The reaction MoCl5 → MoCl4* + Cl* at a full inhibitor layer of aniline (bound by aniline + OH* → C6H6N* + H2O; 4.6 per nm²) on HfO₂(1̄11) (monoclinic, hydroxylated, terminal OH 2.3/nm², bridging OH 2.3/nm²) (1.31 nm² cell) was studied in r2SCAN+rVV10 (remark: not checked against measurements; from a constrained structure, not a true saddle), where its transition-state energy (relative to the separated reactants) equals 5.29 eV, its activation barrier (from the adsorbed state) equals 5.97 eV and its shift of the transition-state energy by the inhibitor (inhibited less uninhibited surface, each at its best site) equals 8.29 eV.

Bis(ethylcyclopentadienyl)ruthenium adsorbed on a full inhibitor layer of aniline (bound by aniline → C6H6N* + ½ H2; 3.0 per nm²), less one molecule per cell, on clean rhodium (111) surface (0.99 nm² cell) was studied in optB88-vdW//r2SCAN+rVV10 (remark: not checked against measurements; its electronic state is in doubt; r2SCAN+rVV10's magnetism here may be an artefact), where its molecular adsorption energy (negative if bound) equals -1.23 eV.

Tricarbonyl(trimethylenemethane)ruthenium adsorbed on a full inhibitor layer of ethanol (bound by EtOH + OH* → C2H5O* + H2O; 3.4 per nm²) on a-MoO₃ with 4.1 OH/nm² (Mo native oxide model) (1.46 nm² cell) was studied in r2SCAN+rVV10 (remark: not checked against measurements; one patch of a glass that a learned potential made), where its molecular adsorption energy (negative if bound) equals -0.71 eV.

Within transition-state theory on rev-vdW-DF2//r2SCAN+rVV10, the reaction [C6H6N]* + TiBr4 → Br* + [C6H6N]TiBr3 at a full inhibitor layer of aniline (bound by aniline → C6H6N* + ½ H2; 5.4 per nm²), less one molecule per cell, on clean copper (111) surface (1.48 nm² cell, gas at 10 Pa) (remark: not checked against measurements; a lower path may exist; from a constrained structure, not a true saddle; the top may be a constrained point on the way into the layer; with estimated vibrations) is found to have a Arrhenius activation energy of the reaction from the adsorbed state (400 °C) of 1.59 eV, a log10 of the rate constant of the reaction from the adsorbed state in s⁻¹ (400 °C) of 0.8 and a log10 of the reaction probability per collision (400 °C) of -14.0.

Within r2SCAN+rVV10, the reaction Ru(chd)(CO)2* + H2 → RuH(CO)2(chd·H)* on hydroxylated monoclinic ZrO2(-111), with 4.5 bridging OH per nm², carrying the product of Ru(chd)(CO)3 → Ru(chd)(CO)2* + CO (1.33 nm² cell) (remark: not checked against measurements; other bonds change too; the reference surface relaxed to a lower form; the saddle may be that of another motion) is found to have a transition-state energy (relative to the separated reactants) of 0.74 eV.

Within transition-state theory on r2SCAN+rVV10, H2 adsorbed on a full inhibitor layer of trimethoxy(phenyl)silane (bound by SiPh(OMe)3 → SiC9H13O3* + ½ H2; 1.3 per nm²) on clean molybdenum (110) surface (1.54 nm² cell, gas at 10 Pa) (remark: this method missed its lab check on layers' densities and losses) is found to have a log10 of the equilibrium fractional coverage by the intact molecule, ignoring reactions (250 °C) of -6.3.

H2 adsorbed on Si(100)-(2×1), with one H on each dimer atom, carrying the product of RuO4 → RuO3* + O* (with further changes of bonds, opening one of the surface's Si-Si bonds, with one of its O inserted into a bond of the surface) (1.18 nm² cell) was studied in transition-state theory on optB88-vdW//r2SCAN+rVV10 (remark: not checked against measurements; the precursor's own reaction is doubtful; the reference surface relaxed to a lower form), where its log10 of the rate constant of molecular desorption in s⁻¹ (150 °C) equals 12.5, its log10 of the rate constant of molecular desorption in s⁻¹ (250 °C) equals 12.6, its log10 of the rate constant of molecular desorption in s⁻¹ (350 °C) equals 12.5 and its log10 of the rate constant of molecular desorption in s⁻¹ (450 °C) equals 12.5.

Within transition-state theory on r2SCAN+rVV10, the reaction Ru(EtCp)2 → C14H17Ru* + H* (by C-H scission; Ru(EtCp)2 = bis(ethylcyclopentadienyl)ruthenium) at a full inhibitor layer of FC6H4NH2 (bound by FC6H4NH2 → C6H5NF* + ½ H2; 2.5 per nm²) on clean ruthenium (0001) surface (1.57 nm² cell, gas at 10 Pa) (remark: not checked against measurements; with estimated vibrations) is found to have a Arrhenius activation energy of the reaction from the adsorbed state (250 °C) of 0.99 eV, a log10 of the prefactor of the reaction from the adsorbed state in s⁻¹ (250 °C) of 12.8, a log10 of the rate constant of the reaction from the adsorbed state in s⁻¹ (250 °C) of 3.3, a log10 of the reverse rate constant in s⁻¹ (250 °C) of 4.6 and a log10 of the reaction probability per collision (250 °C) of -7.5.

The reaction N-[C6H12BO2]* + Hf(NMe2)4 → N-Hf(NMe2)3* + [C6H12BO2]NMe2 (Hf(NMe2)4 = tetrakis(dimethylamido)hafnium) at a full inhibitor layer of pinacolborane (bound by HBpin + H* → BC6H12O2* + H2; 1.7 per nm²), less one molecule per cell, on amorphous Si₃N₄ film surface with NH₂ and NH site densities of 4.3 and 4.3 nm⁻², respectively (1.16 nm² cell) was studied in r2SCAN+rVV10 (remark: one patch of a glass that a learned potential made; the slab has a lower form), where its Bader charge of the reacting B atom at the transition state equals 2.35 e and its Bader charge of the reacting Hf atom at the transition state equals 2.48 e.

The reaction Ru(C5H5)(CO)2* + H2 → RuH(C5H5)(CO)2* + H* (with that H on an atom that held the fragment, and then RuC7H6O2 leaves to the gas) on amorphous Ta2O5 with 4.7 OH per nm², carrying the product of O-H* + RuCpEt(CO)2 → O-Ru(C5H5)(CO)2* + C2H6 (1.27 nm² cell) was studied in r2SCAN+rVV10 (remark: one patch of a glass that a learned potential made; the slab has a lower form), where its Bader charge of the reacting O atom at the transition state equals -1.24 e and its Bader charge of the reacting Ru atom at the transition state equals 0.92 e.

The reaction Ru(CO)3(chd·H)* + H2 → Ru(CO)2(chd·H)(H2)* + CO on amorphous TiO2 with 4.1 OH per nm², carrying the product of O-H* + Ru(chd)(CO)3 → O-Ru(CO)3(chd·H)* (1.46 nm² cell, gas at 10 Pa) was studied in transition-state theory on ωB97M-V//r2SCAN+rVV10 (remark: not checked against measurements; a lower path may exist; one patch of a glass that a learned potential made; the ligand could probably leave far faster unaided; with estimated vibrations), where its log10 of the net rate per site in s⁻¹, ignoring competing reactions (150 °C) equals -13.3, its log10 of the net rate per site in s⁻¹, ignoring competing reactions (250 °C) equals -10.1, its log10 of the net rate per site in s⁻¹, ignoring competing reactions (350 °C) equals -7.9 and its log10 of the net rate per site in s⁻¹, ignoring competing reactions (450 °C) equals -6.4.

The reaction C4H12NSi* → CH3* + C3H9NSi* at a full inhibitor layer of bis(dimethylamino)dimethylsilane (bound by SiMe2(NMe2)2 → SiC4H12N* + C2H6N*; 1.1 per nm²) on bare TiN(100) surface (1.78 nm² cell) was studied in r2SCAN+rVV10, where its Bader charge of the reacting Ti atom at the transition state equals 1.87 e, its Bader charge of the reacting Si atom at the transition state equals 2.16 e, its Bader charge of the reacting C atom at the transition state equals -0.53 e and its Bader charge of the reacting N atom at the transition state equals -1.48 e.

Within rev-vdW-DF2//r2SCAN+rVV10, the reaction Mo(CO)2(NO)* + H2 → Mo(CO)(NO)(H2)* + CO on Cu2O(100) with 5.6 bridging OH per nm² (a model of copper's native oxide), carrying the product of O-H* + Mo(MeCp)(CO)2(NO) → O-Mo(CO)2(NO)* + MeCpH (1.43 nm² cell) (remark: not checked against measurements; a higher saddle may lie on the way; the reference surface relaxed to a lower form; the surface rearranged as it relaxed) is found to have a transition-state energy (relative to the separated reactants) of 1.36 eV.

The reaction O-H* + Co(iPr-amd)2 → O-Co(iPr-amd)* + HiPr-amd (Co(iPr-amd)2 = bis(N,N'-diisopropylacetamidinato)cobalt) on methylated a-SiO₂ representing SiOCH, with surface densities of 2.8 nm⁻² for Si-CH₃ and 1.4 nm⁻² for OH (1.45 nm² cell) was studied in r2SCAN+rVV10 (remark: not checked against measurements; one patch of a glass that a learned potential made; the slab may have a lower form), where its reaction energy (from the separated reactants to the adsorbed products) equals -1.65 eV, its reaction energy (from the separated reactants to the separated products) equals -0.41 eV and its desorption energy of the gaseous product equals 1.25 eV.

The reaction ZrCp(NMe2)3 → C11H22N3Zr* + H* (by C-H scission; ZrCp(NMe2)3 = (cyclopentadienyl)tris(dimethylamido)zirconium) at a full inhibitor layer of (dimethylamino)trimethylsilane (bound by SiMe3(NMe2) → SiC5H14N* + ½ H2; 2.0 per nm²) on clean tungsten (110) surface (1.48 nm² cell, gas at 10 Pa) was studied in transition-state theory on r2SCAN+rVV10 (remark: not checked against measurements; a product has no bond to the surface, and might desorb; with estimated vibrations), where its log10 of the reverse rate constant in s⁻¹ (250 °C) equals 7.0.

The reaction Mo(NMe2)4 → Mo(NMe2)3* + NMe2* (Mo(NMe2)4 = tetrakis(dimethylamido)molybdenum) on amorphous WO3 with 4.1 OH per nm² (a model of tungsten's native oxide) (1.46 nm² cell) was studied in optB88-vdW//r2SCAN+rVV10 (remark: not checked against measurements; one patch of a glass that a learned potential made), where its reaction energy (from the separated reactants to the adsorbed products) equals -2.23 eV.

Within transition-state theory on rev-vdW-DF2//r2SCAN+rVV10, the reaction MoCl5 → MoCl4* + Cl* at a full inhibitor layer of 3-hexyne (bound by hexyne → C6H9* + ½ H2; 3.2 per nm²) on distorted cubic TaN(100), bare (1.54 nm² cell, gas at 10 Pa) (remark: not checked against measurements; each molecule is taken to wait as the bound ion; from a constrained structure, not a true saddle; its electronic state is in doubt; the adsorbed precursor is ionized, so this holds only at about one per cell; the ideal slab's distortion is peculiar to this cell; the inhibitors move aside, over an unknown barrier; the product can fall back, so it assumes a further step that takes 1 s; the top may be a constrained point on the way into the layer; with estimated vibrations) is found to have a log10 of the net rate per site in s⁻¹, ignoring competing reactions (250 °C) of -21.3, a log10 of the net rate per site in s⁻¹, ignoring competing reactions (400 °C) of -20.0 and a log10 of the net rate per site in s⁻¹, ignoring competing reactions (550 °C) of -19.2.

Within r2SCAN+rVV10, H2 adsorbed on amorphous Al₂O₃ (7.2 OH per nm²) after chemisorption of Mo(PhEt)2 as O-Mo(PhEt)(PhEt·H)* at O-H* sites, with no ligand released (2.22 nm² cell) (remark: one patch of a glass that a learned potential made; the slab has a lower form) is found to have a shortest distance from the molecule's H to the surface's O of 2.83 Å and a net Bader charge of the adsorbed molecule of 0.00 e.